SrGa2S4 (Fddd), (011) surface, ending in S over 3 S, from the bulk band edges by HSE06 → CBM depth below vacuum 3.2 eV